DFT results

According to r2SCAN, W$_\text{Ti}$ in Ti$_2$CrN$_3$ (P$\bar{3}$m1) (25% W-doped) has a density of states N(E) averaged over approximately E$_F$ ± 0.4 eV of 0.371 states/eV per atom, a spin polarisation of the electronic states near the Fermi level of -8.73 %, a net spin magnetization integrated over the cell of 5.176 μB and a largest on-site spin moment of 2.768 μB.
According to PBE, S$_\text{Br}$ in LaSeBr (Pnma) (25% S-doped) has a cell length a of 7.985 Å, a b lattice parameter of 4.478 Å, a lattice parameter c of 9.521 Å and a change in cell volume per atom of 0.062 %.
At the PBEsol level, Cl$_\text{S}$ in pyrite-type RuS$_2$ (1 of 32 replaced) (remark: doubtful) shows a calculated largest spacing between adjacent energy levels near the Fermi level of 0.246 eV. In the lab, undoped RuS2 (Pa-3) shows a band gap of 1.3 eV (indirect).
At the PBE+D3(BJ) level, ordered W$_{0.5}$Mo$_{0.5}$S$_2$ (P$\bar{6}$m2) (with +2% equibiaxial strain applied parallel to (0001)) shows a cell length a of 3.213 Å and a lattice parameter c of 12.02 Å.
According to r2SCAN+rVV10, neutral In$_\text{Al}$ in ordered Al$_{0.5}$In$_{0.5}$N (R$\bar{3}$m) (supercell size: 28 atoms) has a calculated largest spacing between adjacent energy levels near the Fermi level of 2.426 eV and a calculated HOMO-LUMO gap of 2.426 eV. Experimentally, Al0.5In0.5N (alloy, wurtzite, P63mc) has an optical gap of 2.56 eV (film, sputtered on sapphire, degenerate n-type 10^20-10^21 cm-3, Burstein-Moss shifted).
At the PBE level, Au substituting for Ru (site 2 of 6) in Ru2IrCo (P3m1) (5.56% Au) shows a cell length a of 2.708 Å, a lattice parameter c of 25.46 Å, an average distance from the impurity site to the 12 nearest atoms of 2.719 Å and a change in cell volume per atom of 0.693 %.
According to PBEsol, EuGe2-type BaSi$_2$ (11$\bar{2}$0) (10.1 Å thick) has a density of states N(E) averaged over approximately E$_F$ ± 0.2 eV of 0.327 states/eV per atom.
At the PBE level, Hf$_2$Zr$_2$N$_3$ (11$\bar{2}$0) (R3m) (8.0 Å thick) shows a calculated E$_{gap}$ of 0.0 eV.
At the GFN1-xTB (tight binding) level, SnGe (F-43m) shows a K$_0$ of 65 GPa.
According to r2SCAN, Sc$_2$InN$_3$ (10$\bar{1}$0) (P$\bar{3}$m1) (8.4 Å thick) has a surface formation energy of 3.0 J m-2.
According to PBE+D3, ordered Mg$_{0.5}$Cd$_{0.5}$Se (11$\bar{2}$0) (P3m1) (4.3 Å thick) has an ionization potential of 6.2 eV.
According to PET-OMat-S (machine-learned potential), the (010) surface of Fe2Co (Fmmm) (9.9 Å film) has a surface formation energy of 2.4 J m-2.